Calculated properties

| crystal | symmetry | case | method | remark | result |
|---|---|---|---|---|---|
| BaNi2Ge2 | I4/mmm | r2SCAN structure | LAK + Boltzmann transport with a constant mean free path | the same calculation in r2SCAN missed its lab check; so anisotropic that a polycrystal's value can lie far from the mean | ordinary RH at 295 K (H ∥ a, low-field limit, negative if electron-like) 1.98 ×10⁻¹⁰ m³/C; low-field ordinary Hall coeff. (295 K, B ∥ c, n-type negative) 0.017 ×10⁻¹⁰ m³/C; low-field ordinary Hall constant at 295 K, averaged over field directions (positive if hole-like) 1.32 ×10⁻¹⁰ m³/C |
| Re₂Y | P6₃/mmc, #194 | r2SCAN lattice parameters and atomic positions | PBEsol + Boltzmann transport with a constant relaxation time | the same calculation in r2SCAN missed its lab check on Hall coefficients for a constant mean free path; the mean Hall coefficient's sign depends on the scattering that is assumed | ordinary RH at 295 K (H ∥ a, low-field limit, negative if electron-like) 0.291 ×10⁻¹⁰ m³/C; low-field ordinary Hall coeff. (295 K, B ∥ c, n-type negative) 6.71 ×10⁻¹⁰ m³/C; low-field ordinary Hall constant at 295 K, averaged over field directions (positive if hole-like) 2.43 ×10⁻¹⁰ m³/C |
| D023-Ga₃Zr | I4/mmm, #139 | r2SCAN lattice parameters and atomic positions | r2SCAN + Boltzmann transport with a constant mean free path | this method missed its lab check; so anisotropic that a polycrystal's value can lie far from the mean | ordinary RH at 295 K (H ∥ a, low-field limit, negative if electron-like) -1.40 ×10⁻¹⁰ m³/C; low-field ordinary Hall coeff. (295 K, B ∥ c, n-type negative) -0.684 ×10⁻¹⁰ m³/C; low-field ordinary Hall constant at 295 K, averaged over field directions (positive if hole-like) -1.16 ×10⁻¹⁰ m³/C |
| α-Be₁₇Ti₂ | - | r2SCAN lattice parameters and atomic positions | LAK + Boltzmann transport with a constant relaxation time | the same calculation in r2SCAN missed its lab check on Hall coefficients for a constant mean free path | ordinary RH at 295 K (H ∥ a, low-field limit, negative if electron-like) 4.02 ×10⁻¹⁰ m³/C; low-field ordinary Hall coeff. (295 K, B ∥ c, n-type negative) 1.28 ×10⁻¹⁰ m³/C; low-field ordinary Hall constant at 295 K, averaged over field directions (positive if hole-like) 3.10 ×10⁻¹⁰ m³/C |
| alpha-tungsten monoboride | I4₁/amd, #141 | r2SCAN lattice parameters and atomic positions | r2SCAN+SOC + Boltzmann transport with a constant mean free path | the same calculation in r2SCAN missed its lab check | ordinary RH at 295 K (H ∥ a, low-field limit, negative if electron-like) -1.57 ×10⁻¹⁰ m³/C; low-field ordinary Hall coeff. (295 K, B ∥ c, n-type negative) -0.992 ×10⁻¹⁰ m³/C; low-field ordinary Hall constant at 295 K, averaged over field directions (positive if hole-like) -1.38 ×10⁻¹⁰ m³/C |
| Ag₄Lu | I4/m, #87 | r2SCAN lattice parameters and atomic positions | r2SCAN+SOC + Boltzmann transport with a constant mean free path | the same calculation in r2SCAN missed its lab check; a component's sign depends on the scattering that is assumed | ordinary RH at 295 K (H ∥ a, low-field limit, negative if electron-like) 3.16 ×10⁻¹⁰ m³/C; low-field ordinary Hall coeff. (295 K, B ∥ c, n-type negative) 0.165 ×10⁻¹⁰ m³/C; low-field ordinary Hall constant at 295 K, averaged over field directions (positive if hole-like) 2.16 ×10⁻¹⁰ m³/C |
| C14 Laves phase BaNa₂ | - | r2SCAN lattice parameters and atomic positions | PBEsol + Boltzmann transport with a constant mean free path | the same calculation in r2SCAN missed its lab check; a lower, magnetic state may exist | ordinary RH at 295 K (H ∥ a, low-field limit, negative if electron-like) -17.0 ×10⁻¹⁰ m³/C; low-field ordinary Hall coeff. (295 K, B ∥ c, n-type negative) -6.16 ×10⁻¹⁰ m³/C; low-field ordinary Hall constant at 295 K, averaged over field directions (positive if hole-like) -13.4 ×10⁻¹⁰ m³/C |
| Ga₅NiLu₃ | P6̄2m, #189 | r2SCAN lattice parameters and atomic positions | PBEsol + Boltzmann transport with a constant relaxation time | the same calculation in r2SCAN missed its lab check on Hall coefficients for a constant mean free path; the mean Hall coefficient's sign depends on the scattering that is assumed | ordinary RH at 295 K (H ∥ a, low-field limit, negative if electron-like) 2.08 ×10⁻¹⁰ m³/C; low-field ordinary Hall coeff. (295 K, B ∥ c, n-type negative) -2.31 ×10⁻¹⁰ m³/C; low-field ordinary Hall constant at 295 K, averaged over field directions (positive if hole-like) 0.619 ×10⁻¹⁰ m³/C |
| Mg2Ga5 | I4/mmm | r2SCAN structure | HSE06 + Boltzmann transport with a constant mean free path | the same calculation in r2SCAN missed its lab check; a component's sign depends on the scattering that is assumed | ordinary RH at 295 K (H ∥ a, low-field limit, negative if electron-like) 4.51 ×10⁻¹⁰ m³/C; low-field ordinary Hall coeff. (295 K, B ∥ c, n-type negative) -0.368 ×10⁻¹⁰ m³/C; low-field ordinary Hall constant at 295 K, averaged over field directions (positive if hole-like) 2.88 ×10⁻¹⁰ m³/C |
| PtSrSb | P6̄m2, #187 | r2SCAN lattice parameters and atomic positions | r2SCAN+SOC + Boltzmann transport with a constant mean free path | the same calculation in r2SCAN missed its lab check; without dispersion, so weakly bound layers or chains may lie too far apart; so anisotropic that a polycrystal's value can lie far from the mean | ordinary RH at 295 K (H ∥ a, low-field limit, negative if electron-like) 3.50 ×10⁻¹⁰ m³/C; low-field ordinary Hall coeff. (295 K, B ∥ c, n-type negative) 4.29 ×10⁻¹⁰ m³/C; low-field ordinary Hall constant at 295 K, averaged over field directions (positive if hole-like) 3.76 ×10⁻¹⁰ m³/C |
| Zr₇As₄ | C2/m, #12 | r2SCAN-relaxed structure, b < c < a | LAK + Boltzmann transport with a constant mean free path | the same calculation in r2SCAN missed its lab check; a component's sign depends on the scattering that is assumed; so anisotropic that a polycrystal's value can lie far from the mean | low-field ordinary Hall constant at 295 K, averaged over field directions (positive if hole-like) 1.86 ×10⁻¹⁰ m³/C |
| Be₂Zr | P6/mmm, #191 | r2SCAN lattice parameters and atomic positions | LAK + Boltzmann transport with a constant mean free path | the same calculation in r2SCAN missed its lab check; the lattice has imaginary phonons at 295 K in one or more functionals | ordinary RH at 295 K (H ∥ a, low-field limit, negative if electron-like) 0.545 ×10⁻¹⁰ m³/C; low-field ordinary Hall coeff. (295 K, B ∥ c, n-type negative) 3.34 ×10⁻¹⁰ m³/C; low-field ordinary Hall constant at 295 K, averaged over field directions (positive if hole-like) 1.48 ×10⁻¹⁰ m³/C |
| CuBaSb | P6₃/mmc, #194 | r2SCAN lattice parameters and atomic positions | LAK + Boltzmann transport with a constant mean free path | the same calculation in r2SCAN missed its lab check; without dispersion, so weakly bound layers or chains may lie too far apart; its Fermi surface is small, so slight doping could change this greatly; it has a gap, or nearly one, in some functional, so may be no metal; the mean Hall coefficient's sign depends on the scattering that is assumed; so anisotropic that a polycrystal's value can lie far from the mean | ordinary RH at 295 K (H ∥ a, low-field limit, negative if electron-like) -169 ×10⁻¹⁰ m³/C; low-field ordinary Hall coeff. (295 K, B ∥ c, n-type negative) 278 ×10⁻¹⁰ m³/C; low-field ordinary Hall constant at 295 K, averaged over field directions (positive if hole-like) -19.9 ×10⁻¹⁰ m³/C |
| PbInRh₃S₂ | R3̄m, #166 | r2SCAN lattice parameters and atomic positions | r2SCAN+SOC + Boltzmann transport with a constant relaxation time | the same calculation in r2SCAN missed its lab check on Hall coefficients for a constant mean free path; a component's sign depends on the scattering that is assumed; so anisotropic that a polycrystal's value can lie far from the mean | ordinary RH at 295 K (H ∥ a, low-field limit, negative if electron-like) 43.2 ×10⁻¹⁰ m³/C; low-field ordinary Hall coeff. (295 K, B ∥ c, n-type negative) 18.1 ×10⁻¹⁰ m³/C; low-field ordinary Hall constant at 295 K, averaged over field directions (positive if hole-like) 34.8 ×10⁻¹⁰ m³/C |
| RhV | P4/mmm, #123 | r2SCAN lattice parameters and atomic positions | r2SCAN+SOC + Boltzmann transport with a constant relaxation time | the same calculation in r2SCAN missed its lab check on Hall coefficients for a constant mean free path; the lattice has imaginary phonons at 295 K in one or more functionals | ordinary RH at 295 K (H ∥ a, low-field limit, negative if electron-like) 1.46 ×10⁻¹⁰ m³/C; low-field ordinary Hall coeff. (295 K, B ∥ c, n-type negative) 1.22 ×10⁻¹⁰ m³/C; low-field ordinary Hall constant at 295 K, averaged over field directions (positive if hole-like) 1.38 ×10⁻¹⁰ m³/C |
| fcc aluminium | - | r2SCAN lattice parameters and atomic positions | HSE06 + Boltzmann transport with a constant relaxation time | the same calculation in r2SCAN missed its lab check on Hall coefficients for a constant mean free path | low-field Hall coefficient R0 at T = 295 K -0.052 ×10⁻¹⁰ m³/C |
| LaNiAsO | P4/nmm | r2SCAN structure | LAK + Boltzmann transport with a constant mean free path | the same calculation in r2SCAN missed its lab check; the mean Hall coefficient's sign depends on the scattering that is assumed; so anisotropic that a polycrystal's value can lie far from the mean; numerically unsure, as it hardly conducts in one direction | ordinary RH at 295 K (H ∥ a, low-field limit, negative if electron-like) 0.859 ×10⁻¹⁰ m³/C; low-field ordinary Hall coeff. (295 K, B ∥ c, n-type negative) -0.978 ×10⁻¹⁰ m³/C; low-field ordinary Hall constant at 295 K, averaged over field directions (positive if hole-like) 0.246 ×10⁻¹⁰ m³/C |
| Pb₃CdZr₅ | P6₃/mcm, #193 | r2SCAN lattice parameters and atomic positions | r2SCAN+SOC + Boltzmann transport with a constant relaxation time | the same calculation in r2SCAN missed its lab check on Hall coefficients for a constant mean free path; so anisotropic that a polycrystal's value can lie far from the mean | ordinary RH at 295 K (H ∥ a, low-field limit, negative if electron-like) -5.83 ×10⁻¹⁰ m³/C; low-field ordinary Hall coeff. (295 K, B ∥ c, n-type negative) 12.2 ×10⁻¹⁰ m³/C; low-field ordinary Hall constant at 295 K, averaged over field directions (positive if hole-like) 0.180 ×10⁻¹⁰ m³/C |
| AlHf₂ | I4/mcm, #140 | r2SCAN lattice parameters and atomic positions | r2SCAN+SOC + Boltzmann transport with a constant relaxation time | the same calculation in r2SCAN missed its lab check on Hall coefficients for a constant mean free path; so anisotropic that a polycrystal's value can lie far from the mean | ordinary RH at 295 K (H ∥ a, low-field limit, negative if electron-like) 1.75 ×10⁻¹⁰ m³/C; low-field ordinary Hall coeff. (295 K, B ∥ c, n-type negative) 6.36 ×10⁻¹⁰ m³/C; low-field ordinary Hall constant at 295 K, averaged over field directions (positive if hole-like) 3.29 ×10⁻¹⁰ m³/C |
| α-Ta5Si3 | I4/mcm | r2SCAN structure | r2SCAN + Boltzmann transport with a constant relaxation time | this method missed its lab check on Hall coefficients for a constant mean free path | ordinary RH at 295 K (H ∥ a, low-field limit, negative if electron-like) -4.59 ×10⁻¹⁰ m³/C; low-field ordinary Hall coeff. (295 K, B ∥ c, n-type negative) -7.44 ×10⁻¹⁰ m³/C; low-field ordinary Hall constant at 295 K, averaged over field directions (positive if hole-like) -5.54 ×10⁻¹⁰ m³/C |
| Mo₆CdS₈ | R3̄, #148 | r2SCAN lattice parameters and atomic positions | r2SCAN + Boltzmann transport with a constant relaxation time | this method missed its lab check on Hall coefficients for a constant mean free path | ordinary RH at 295 K (H ∥ a, low-field limit, negative if electron-like) 0.336 ×10⁻¹⁰ m³/C; low-field ordinary Hall coeff. (295 K, B ∥ c, n-type negative) -8.64 ×10⁻¹⁰ m³/C; low-field ordinary Hall constant at 295 K, averaged over field directions (positive if hole-like) -2.66 ×10⁻¹⁰ m³/C |
| Au₄Ca₅ | P2₁/c, #14 | relaxed using the r2SCAN functional, c the shortest axis and b the longest | r2SCAN+SOC + Boltzmann transport with a constant mean free path | the same calculation in r2SCAN missed its lab check | low-field ordinary Hall constant at 295 K, averaged over field directions (positive if hole-like) 0.879 ×10⁻¹⁰ m³/C |
| Al₂Ru | I4/mmm, #139 | r2SCAN lattice parameters and atomic positions | r2SCAN+SOC + Boltzmann transport with a constant relaxation time | the same calculation in r2SCAN missed its lab check on Hall coefficients for a constant mean free path; its Fermi surface is small, so slight doping could change this greatly; it has a gap, or nearly one, in some functional, so may be no metal | ordinary RH at 295 K (H ∥ a, low-field limit, negative if electron-like) 891 ×10⁻¹⁰ m³/C; low-field ordinary Hall coeff. (295 K, B ∥ c, n-type negative) 621 ×10⁻¹⁰ m³/C; low-field ordinary Hall constant at 295 K, averaged over field directions (positive if hole-like) 801 ×10⁻¹⁰ m³/C |
| FeSi-type ZrSb | - | r2SCAN lattice parameters and atomic positions | r2SCAN + Boltzmann transport with a constant mean free path | this method missed its lab check; the mean Hall coefficient's sign depends on the scattering that is assumed; the bands' parts of the mean Hall coefficient nearly cancel, so unequal scattering could change even its sign | low-field Hall coefficient R0 at T = 295 K 0.954 ×10⁻¹⁰ m³/C |
| Ag₂Ca | Imma, #74 | r2SCAN-optimized geometry with lattice parameters a < b < c | LAK + Boltzmann transport with a constant mean free path | the same calculation in r2SCAN missed its lab check | ordinary RH at 295 K (H ∥ a, low-field limit, negative if electron-like) -7.37 ×10⁻¹⁰ m³/C; ordinary Hall coefficient for B ∥ b and ωcτ ≪ 1 at 295 K (RH < 0 for electrons) -2.25 ×10⁻¹⁰ m³/C; low-field ordinary Hall coeff. (295 K, B ∥ c, n-type negative) -2.87 ×10⁻¹⁰ m³/C; low-field ordinary Hall constant at 295 K, averaged over field directions (positive if hole-like) -4.16 ×10⁻¹⁰ m³/C |
| CsCl-type RhIn | Pm-3m | r2SCAN structure | LAK + Boltzmann transport with a constant relaxation time | the same calculation in r2SCAN missed its lab check on Hall coefficients for a constant mean free path; the lattice has imaginary phonons at 295 K in one or more functionals; the mean Hall coefficient's sign depends on the scattering that is assumed | low-field Hall coefficient R0 at T = 295 K 1.82 ×10⁻¹⁰ m³/C |
| Rh₃LaB₂ | P6/mmm, #191 | r2SCAN lattice parameters and atomic positions | LAK + Boltzmann transport with a constant mean free path | the same calculation in r2SCAN missed its lab check; so anisotropic that a polycrystal's value can lie far from the mean | ordinary RH at 295 K (H ∥ a, low-field limit, negative if electron-like) 2.49 ×10⁻¹⁰ m³/C; low-field ordinary Hall coeff. (295 K, B ∥ c, n-type negative) 6.42 ×10⁻¹⁰ m³/C; low-field ordinary Hall constant at 295 K, averaged over field directions (positive if hole-like) 3.80 ×10⁻¹⁰ m³/C |
| half-Heusler BiNiMg | - | r2SCAN lattice parameters and atomic positions | LAK + Boltzmann transport with a constant mean free path | the same calculation in r2SCAN missed its lab check | low-field Hall coefficient R0 at T = 295 K 2.17 ×10⁻¹⁰ m³/C |
| Heusler LuCu2In | Fm-3m | r2SCAN structure | LAK + Boltzmann transport with a constant mean free path | the same calculation in r2SCAN missed its lab check; the mean Hall coefficient's sign depends on the scattering that is assumed | low-field Hall coefficient R0 at T = 295 K 1.53 ×10⁻¹⁰ m³/C |
| InAuLi₂ | F4̄3m, #216 | r2SCAN lattice parameters and atomic positions | PBEsol + Boltzmann transport with a constant relaxation time | the same calculation in r2SCAN missed its lab check on Hall coefficients for a constant mean free path | low-field Hall coefficient R0 at T = 295 K 1.25 ×10⁻¹⁰ m³/C |
| Sn₂IrCa | Cmcm, #63 | r2SCAN-relaxed structure, a < c < b | PBEsol + Boltzmann transport with a constant mean free path | the same calculation in r2SCAN missed its lab check | ordinary RH at 295 K (H ∥ a, low-field limit, negative if electron-like) 0.287 ×10⁻¹⁰ m³/C; ordinary Hall coefficient for B ∥ b and ωcτ ≪ 1 at 295 K (RH < 0 for electrons) 7.98 ×10⁻¹⁰ m³/C; low-field ordinary Hall coeff. (295 K, B ∥ c, n-type negative) 2.81 ×10⁻¹⁰ m³/C; low-field ordinary Hall constant at 295 K, averaged over field directions (positive if hole-like) 3.69 ×10⁻¹⁰ m³/C |
| Heusler InZrCu₂ | - | - | PBEsol + Boltzmann transport with electron-phonon scattering | the same calculation in r2SCAN missed its lab check on Hall coefficients for a constant mean free path | low-field Hall coefficient R0 at T = 295 K -2.43 ×10⁻¹⁰ m³/C; lattice-scattering-limited Hall mobility at 295 K 16 cm2/V·s |